Computed values

- CsKMnF2Cl4 in I-4m2: WC electron band mass 1.19 m_0
- Zr₃C₂S in P6₃/mmc: DFT-HSE06 (remark: doubtful: it includes the strain energy of another functional's geometry) formation energy -1.38 eV per atom